Within B3LYP-D4/C-PCM, the aqueous cleavage of the Si-H bond of Si(OH)-H on an edge of a ten-atom cage cut from silicon and capped with H, as on a (100) face (a cluster model of silicon) by OH⁻ (3 additional explicit water molecules, 1 M etchant, associative mechanism) (remark: this method missed its lab check) is found to have a Gibbs free energy increase at 25 °C between the two points that define the ωB97M-V barrier of 74.2 kJ mol⁻¹.
a free-standing (001) slab of polar orthorhombic (Pca21) HfO₂ with 8 cation layers (polar along c, 2 O removed from each face per 26 Å² cell and 2 F added per O removed, polarity labels refer to the as-cut slab) was studied in HSE06 on r2SCAN+rVV10 geometries (remark: not checked against measurements), where its bulk energy of the parent phase with respect to monoclinic P21/c bulk equals 72.4 meV per cation.
N on the O site in bixbyite dysprosium sesquioxide was studied in DFT-HSE06 (remark: the host's gap may be too narrow; not checked against measurements; 4f levels left out), where its (+3/+2) CTL above the VBM equals 1.06 eV, its (+3/+2) CTL below the CBM equals 4.41 eV, its (+2/0) CTL above the VBM equals 1.72 eV, its (+2/0) CTL below the CBM equals 3.75 eV, its (0/−1) CTL above the VBM equals 2.38 eV and its (0/−1) CTL below the CBM equals 3.10 eV.
Within HSE06+rVV10 on r2SCAN+rVV10 geometries, Rh single atom + V_S(top) + V_S(bottom), nearest pair, in free-standing 1T-TiS₂ monolayer (remark: not checked against measurements; the empty opening is metastable; assumes that the spin changes freely) is found to have a trans-sheet penetration energy barrier measured from the deepest adsorption or binding site of 0.90 eV.
Within DFT-r2SCAN, a pair made of C at an interstitial site and S on a lattice site in Si (elemental silicon) (M_tot = 1 μ_B at q = +1, M_tot = 0 μ_B at q = 0) (remark: the same atoms are lower as another defect; one charge would lose its carrier to a band; such values missed their lab check) is found to have a free-to-bound emission linewidth at 0 K (electron capture in charge state +1) of 0.12 eV.
Within DFT-r2SCAN, interstitial Ar (Arᵢ) diffusion in monoclinic zirconium(IV) oxide (path: the lowest for long-range travel within one plane, charge 0) (remark: not checked against measurements) is found to have a migration barrier of 2.40 eV, a volume of migration, defined as +∂Em/∂p of 10.2 Å³, a slope of migration energy vs. tensile biaxial strain in the (001) plane of -219 meV/% and a strain coefficient of the migration energy under uniaxial tension along [100] of -73 meV/%.
Au₅K [P6/mmm] (r²SCAN geometry) was studied in PBEsol + Boltzmann transport with a constant mean free path (remark: not checked against measurements), where its transverse orbital magnetoresistance Δρ/ρ at Bλ = 100 T nm (averaged over three axes) equals 2.2 %, its transverse orbital magnetoresistance Δρ/ρ at Bλ = 1000 T nm (averaged over three axes) equals 49 %, its orbital Δρ∥/ρ0 averaged over three axes at Bℓ = 100 T·nm equals 1.0 % and its orbital Δρ∥/ρ0 averaged over three axes at Bℓ = 1000 T·nm equals 20 %.
O on Te's site beside a vacancy of Te across the layer in free-standing monolayer 2H-MoTe₂ was studied in DFT-HSE06 (remark: a lower bound, as the guest's own compounds aren't counted; not checked against measurements), where its formation energy of the neutral defect under Mo-rich conditions, with μ_O referenced to O₂ gas equals -0.34 eV and its formation energy of the neutral defect under Te-rich conditions, with μ_O referenced to O₂ gas equals 0.66 eV.
The reaction EtOH → OEt* + H* (by O-H scission; EtOH = ethanol) on OH-terminated a-MoO₃ (4.1 OH/nm²) as a model for molybdenum native oxide (in-plane cell area 1.46 nm²) was studied in HSE06-D3(BJ)//r2SCAN+rVV10 (remark: r2SCAN+rVV10 missed its lab check on barriers; a lower path may exist; one patch of a glass that a learned potential made), where its barrier height measured from the adsorbed state equals 1.21 eV and its transition-state energy relative to the separated reactants equals 0.14 eV.
Within r2SCAN + a Boltzmann size-effect model, CaF2-type platinum dialuminide ((111) surface orientation, [101̄] transport direction, no grain boundaries, purely diffuse surface scattering) (remark: not checked against measurements; its bulk resistivity comes from a calculation that missed its lab check) is found to have a 295 K resistivity of a square nanowire, 5 nm × 5 nm cross-section of 24.0 μΩ-cm, a 295 K resistivity of a square nanowire, 10 nm × 10 nm cross-section of 15.2 μΩ-cm and a 295 K resistivity of a square nanowire, 20 nm × 20 nm cross-section of 10.8 μΩ-cm.
A pair made of H at an interstitial site and O on the As site in AlAs (aluminium arsenide) (charge 0, Cs symmetry, local vibrational mode: the 3rd highest of 10 found about its light atoms, a bend or wag of H across its bonds to Al and Al) was studied in RPBE at r2SCAN's lattice (remark: further local modes may be missing), where its harmonic vibrational frequency (64-site supercell, single k-point) equals 596 1/cm.
Within HSE06 (relaxed in HSE06), one added water molecule (whole or as two hydroxyls) in amorphous In-Zn oxide (In:Zn = 1:2) (at a site beside a void where it rests at charge 0 as two hydroxyls, with O bonded to Zn at 2.02 Å, In at 2.15 Å, In at 2.26 Å, and O bonded to Zn at 2.01 Å, Zn at 2.04 Å, In at 2.16 Å, Fermi level at the conduction band minimum, against water vapour) (remark: a learned potential made the glass; not checked against measurements, and a related check on crystals missed; without dispersion; one site in one model) is found to have a formation energy in charge state 0 of -0.81 eV.